{"compound": "surface reaction Si₃H₈(ads) → SiH₃SiHSiH₃(ads) + H(ads) on Co/Si-terminated CoSi(100) initially covered with CO at 3.4 per nm²", "system": "1.17 nm² cell", "method": "optB88-vdW//rev-vdW-DF2", "remark": "not checked against measurements; it may split as it lands; an adsorbate has partly split", "ΔE of reaction with adsorbates at infinite separation [eV]": -0.86}
{"compound": "cleavage of oxygen from surface-bound HCO, with CH and O both staying adsorbed, on Ni₂Al₃(101̄1) terminated by aluminum", "method": "RPBE//rev-vdW-DF2", "remark": "not checked against measurements", "ΔE of reaction with adsorbates at infinite separation [eV]": -2.02}
{"compound": "amorphous Si₃N₄ functionalized with NH₂ (4.3/nm²) and NH (4.3/nm²)", "system": "etch step (*N)SiF3 + HF(g) → *NH + SiF4(g) (HF breaking the last Si-N back bond; once the site has reacted with 2 HF), at the Si that starts bonded to F at 1.57, F at 1.58, F at 1.59 and N at 1.68 Å, whose 1.68 Å bond breaks, 1.16 nm² cell", "method": "HSE06-D3(BJ)//r2SCAN+rVV10", "remark": "not checked against measurements; its edge-sharing tetrahedra may be unusually reactive; one patch of a glass that a learned potential made; one site of one small amorphous model; the reference surface relaxed to a lower form; the surface is metastable, as it has a lower form", "reaction energy ΔE_r (free reactants → free products) [eV]": -0.66, "adsorbed product complex energy with respect to the isolated reactants [eV]": -1.06, "desorption energy E_des of the volatile product [eV]": 0.40}
{"compound": "Ge(111) with a single hydrogen atom chemisorbed on each first-layer germanium atom", "system": "etch step (*Ge)GeH2(OH) → *GeH + GeH(OH)(g) (GeH(OH) leaving), 1.25 nm² cell", "method": "r2SCAN+rVV10", "remark": "this method missed its lab check on desorption", "rxn energy (to sep. products) [eV]": 1.66}
{"compound": "the reaction CH3CHCH* → CH3CCH* + H* on Rh(100)", "method": "rev-vdW-DF2", "remark": "not checked against measurements", "ΔE of reaction with adsorbates at infinite separation [eV]": -0.72}
{"compound": "hydroxylated rutile SnO₂(110) with 4.7 terminal OH and 4.7 bridging OH per nm²", "system": "reaction O-H* + SnMe(NMe2)3 → O-Sn(NMe2)3* + CH4 (first ligand exchange), 1.29 nm² cell", "method": "HSE06-D3(BJ)//r2SCAN+rVV10", "remark": "not checked against measurements; other bonds change too; sensitive to the slab's thickness", "net reaction energy including product desorption, from separated reactants to separated products [eV]": -1.94, "product-complex energy relative to the separated reactants (products adsorbed, not yet desorbed) [eV]": -2.19, "energy of desorption of the gaseous product [eV]": 0.24}
{"compound": "decomposition of adsorbed CHNC to adsorbed CH and adsorbed CN on Co/Si-terminated CoSi₂(110)", "method": "r2SCAN+rVV10//rev-vdW-DF2", "remark": "not checked against measurements", "ΔE of reaction with adsorbates at infinite separation [eV]": -0.35}
{"compound": "otherwise clean pseudomorphic Si₀.₅Ge₀.₅(001)-2×1 on Si (−2.0% in-plane strain)", "system": "reaction SiCl2* → SiCl* + Cl* (decomposition of an adsorbed fragment; the group's Cl moves to a surface Si atom that is two bonds from its site) bridging the two atoms of one dimer (Si and Si), 2.36 nm² cell", "method": "rev-vdW-DF2//r2SCAN+rVV10", "remark": "not checked against measurements; one random arrangement of the alloy", "reaction energy for forming the product at the most favourable site found [eV]": -0.13}
{"compound": "CF₂CCHC(CF₂)O* → CFCCHC(CF₂)O* + F* step on the (101) face of Al/Cu-terminated θ-CuAl₂", "method": "r2SCAN+rVV10//rev-vdW-DF2", "remark": "not checked against measurements; the surface itself rearranges", "ΔE of reaction with adsorbates at infinite separation [eV]": -1.67}
{"compound": "decomposition of adsorbed SiFI to adsorbed SiF and adsorbed I on silicon-terminated HfSi(210) (indexed with b < c < a)", "method": "RPBE//rev-vdW-DF2", "remark": "not checked against measurements", "ΔE of reaction with adsorbates at infinite separation [eV]": 0.06}
{"compound": "HCOOH* dissociating to CHOH* + O* on Ru(101̄5) at 2.4 Me-amd/nm²", "system": "1.69 nm² cell, Me-amd: N,N'-dimethylacetamidinate", "method": "optB88-vdW//rev-vdW-DF2", "remark": "not checked against measurements", "ΔE of reaction with adsorbates at infinite separation [eV]": -0.63}
{"compound": "amorphous Si₂N₂O with 1.7 × 10¹⁴ NH₂/cm², 3.4 × 10¹⁴ OH/cm² and 3.4 × 10¹⁴ NH/cm²", "system": "etch step (*NH)2(*O)Si(OH) + H2O(g) → (*NH)2Si(OH)2 + *OH (H2O breaking the Si-O back bond), at the Si that starts bonded to O at 1.62, O at 1.66, N at 1.70 and N at 1.73 Å, whose 1.66 Å bond breaks, 1.18 nm² cell", "method": "rev-vdW-DF2//r2SCAN+rVV10", "remark": "not checked against measurements; its edge-sharing tetrahedra may be unusually reactive; one patch of a glass that a learned potential made; one site of one small amorphous model; the surface is metastable, as it has a lower form", "reaction energy from separated reactants to product [eV]": -0.44}
{"compound": "the reaction (MeCp)* → cyclo[C(CH2)CHCHCHCH]* + H* on Ir(100)", "method": "optB88-vdW//rev-vdW-DF2", "remark": "not checked against measurements", "ΔE of reaction with adsorbates at infinite separation [eV]": -0.39}
{"compound": "the reaction ZrCpCl2* → ZrCl2* + (Cp)* on Al-terminated D023-ZrAl3(110)", "method": "rev-vdW-DF2", "remark": "this method puts whole depositions too far uphill", "ΔE of reaction with adsorbates at infinite separation [eV]": 0.83}
{"compound": "the reaction SiCl2OC(CH3)(CHC(CH3)(O))* → acac* + SiCl2* on Sc/Si-terminated ScSi(010) (axes c < a < b)", "system": "acac: acetylacetonate", "method": "optB88-vdW//rev-vdW-DF2", "remark": "not checked against measurements", "ΔE of reaction with adsorbates at infinite separation [eV]": -0.54}
{"compound": "(101) surface of α-cristobalite SiO₂ with 4.9 Q³ silanols per nm²", "system": "reaction O-Si(OEt)3* + NH2 → O-Si(OEt)2(OCHMe)* + NH3 (hydrogen abstraction by a radical; following O-H* + Si(OEt)4 → O-Si(OEt)3* + EtOH; the grafted Si is bonded to one O of the surface), 1.63 nm² cell", "method": "HSE06-D3(BJ)//r2SCAN+rVV10 with a ωB97M-V cluster correction", "remark": "not checked against measurements", "reaction energy after byproduct desorption, relative to the separated reactants [eV]": -0.45, "reaction energy ΔE from non-interacting reactants to adsorbed products, desorption not included [eV]": -0.70, "volatile by-product desorption energy [eV]": 0.24}
{"compound": "reaction Ni(acac)2* + H* → Ni(acac)* + Hacac* on Ni/Si-terminated NiSi(010) (axes b < a < c)", "system": "Hacac: acetylacetone (enol), acac: acetylacetonate", "method": "rev-vdW-DF2", "remark": "this method puts whole depositions too far uphill", "ΔE of reaction with adsorbates at infinite separation [eV]": -0.47}
{"compound": "reaction WOF4* + Si* → WOF3* + SiF* on Si-terminated tetragonal WSi2(112) precovered with 12.9 O per nm²", "system": "1.24 nm² cell", "method": "rev-vdW-DF2", "remark": "this method puts whole depositions too far uphill; the surface itself rearranges; it may split as it lands; the layer rearranges into a higher form than its reference, and a lower one may exist; may include a further rebuilding of the surface", "ΔE of reaction with adsorbates at infinite separation [eV]": -0.30}
{"compound": "SiI₂OH(a) → SiI₂(a) + OH(a) at the Si-terminated Mo₅Si₃(110) surface", "method": "optB88-vdW//rev-vdW-DF2", "remark": "not checked against measurements", "ΔE of reaction with adsorbates at infinite separation [eV]": -0.12}
{"compound": "hydroxylated α-Al₂O₃ (0001) with a bridging OH density of 15.3 nm⁻²", "system": "reaction O-Ta(NtBu)(NEt2)2* + H2O → O-Ta(NtBu)(NEt2)(OH)* + HNEt2 (co-reactant's ligand exchange; following O-H* + Ta(NtBu)(NEt2)3 → O-Ta(NtBu)(NEt2)2* + HNEt2; the grafted Ta is bonded to one O and two OH of the surface), 1.37 nm² cell", "method": "HSE06-D3(BJ)//r2SCAN+rVV10", "remark": "not checked against measurements", "reaction energy after byproduct desorption, relative to the separated reactants [eV]": -0.32, "overall reaction energy at the most favourable site found (isolated reactants → isolated products) [eV]": -0.81, "reaction energy ΔE from non-interacting reactants to adsorbed products, desorption not included [eV]": -0.02}
{"compound": "pristine InAs(110) surface", "system": "etch step (*As)(*AsH)(*F)InF2 → the surface without it + InF3(g) (InF3 leaving; once the site has reacted with 3 HF), 1.57 nm² cell", "method": "HSE06-D3(BJ)//r2SCAN+rVV10", "remark": "not checked against measurements", "energy change of reaction through to fully separated products [eV]": 2.54, "ΔE_des of the gaseous product [eV]": 2.35}
{"compound": "*CHCHCCHCH₂CHC + *O → *CCHCH₂CHCCHC + *OH on Pt(111)", "method": "r2SCAN+rVV10//rev-vdW-DF2", "remark": "not checked against measurements", "ΔE of reaction with adsorbates at infinite separation [eV]": 0.22}
{"compound": "amorphous-phase SrTiO₃", "system": "reaction Ti-O + HCl → Ti-Cl + H-O of one molecule with one Ti-O bond, at one 1.8 Å bond picked as typical, with the attacked Ti bonded to 4 O, and the leaving O to 1 Ti and 3 Sr at angles of 109°, 114° and 124° to the bond", "method": "r2SCAN on r2SCAN+rVV10 geometries", "remark": "the same calculation in r2SCAN+rVV10 missed its lab check on reaction energies; a learned potential made the glass; other bonds change too; the search is unsure in glasses with a metal; the molecule falls apart with no barrier; the attacked bond doesn't fully break; includes a lasting rearrangement of the glass", "net reaction energy E_rxn (reference: molecule in vacuum and empty glass matrix, negative values favorable) [eV]": 0.54}
{"compound": "Si(100)-(2×1), with one F on each dimer atom", "system": "etch step (*Si)2CF2 + F(g) → (*Si)CF3 + *Si• (F• breaking the C-Si back bond, from the C side; once the site has reacted with 1 F2; C in place of the reacting Si atom), 1.18 nm² cell", "method": "RPBE//r2SCAN+rVV10", "remark": "not checked against measurements; its electronic state is in doubt", "reaction energy from the separated reactants to the product [eV]": -2.43}